Simulation summary

* ZnP4 (space group P2_1/c, #14): r²SCAN mass that the first step gives off as Zn 34.5 %